Calculated properties

A surface Si atom (bonded to C and 2 Si, and to O of the adsorbate; 1.6 Å below the adsorbate-free surface's top heavy atom) beside reacted RuO4 (split into HORu (with H from the slab, on C) and 3 × O (on Si)) on Si(111)–CH3 (one Si–CH3 bond on each surface Si) (at a coverage of 0.87/nm²) was studied in r2SCAN+rVV10 (remark: other products may be lower), where its Si-C bond distance equals 1.88 Å, its shortest Si–Si bond length equals 2.32 Å, its max. Si-Si bond distance equals 2.34 Å and its silicon–oxygen bond distance to the adsorbate equals 1.70 Å. A Si atom (bonded to C and 3 Cl) of intact adsorbed SiMeCl3 on bare Mo(110) (coverage 0.89 per nm²) was studied in r2SCAN+rVV10 (remark: at best metastable, as a reacted form is lower), where its Si-C bond distance equals 1.83 Å, its Si-Cl bond length (min) equals 2.03 Å, its longest Si–Cl bond length equals 2.08 Å and its height along the surface normal, measured from the adsorbate-free slab's topmost heavy atom equals 3.7 Å.